First-principles data

## PtPdZr4 (P4/mmm, tetragonal)
PBEsol results
K_0: 143 GPa

## SnZnP2 (P-4m2, tetragonal), at 2 GPa
PET-OMat-S (machine-learned potential) results
volume: 22.5 Å³/atom

## In3GaP3As (Pm), at 4 GPa
rMS-RPBEl results
theoretical minimum direct band gap: 0.878 eV

## K2TlInI4 (P2/m)
GAM results
remark: doubtful: it includes the strain energy of another functional's geometry
formation energy from the elements: -1.12 eV per atom

## W2SO5 (P4mm, tetragonal), +0.5% biaxial strain in the (110) plane
r²SCAN+rVV10 results
remark: doubtful: it relaxed to a cell whose proportions differ from the given one's by over 8%
volume: 17.6 Å³/atom

## ordered Cs0.75Rb0.25PbBr3 (Pm, monoclinic)
r2SCAN results
hole effective mass (harmonic mean over directions): 1.547 m_0
frequency of the highest optical mode at Γ in the computed cell: 148.8 cm⁻¹
alloy formation enthalpy from the Pnma parent compounds CsPbBr3 and RbPbBr3: 0.148 meV per atom

## AcRhH6 (R-3m), -1% biaxial strain in the (0001) plane
r2SCAN results
lowest zone-centre optic mode frequency (negative when imaginary): 85.93 cm⁻¹

## Co3RuZr2 (R-3m, rhombohedral)
HSE06 results
Voigt–Reuss–Hill shear modulus: 72.11 GPa
Hill Young's modulus E_H: 194.1 GPa
elastic constant C11: 317.9 GPa
elastic constant C12: 165.3 GPa
elastic constant C13: 150.8 GPa
elastic constant C33: 316.8 GPa

## ZnNiY2Si2 (Pmm2, orthorhombic), at 2.5 GPa
r2SCAN results
distance from zinc to the furthest atom in its first coordination sphere: 2.365 Å
(V − V_0)/V_0: -2.404 %

## Hf2AgNi (Amm2)
SevenNet-0 (machine-learned potential) results
formation energy from the elements: -0.21 eV per atom

## Cu3AgBr4Cl4 (C2/m)
rVV10 results
formation energy from the elements: -0.60 eV per atom

## VTa2N3 (Cm, monoclinic)
PBEsol results
theoretical band gap: 0.00 eV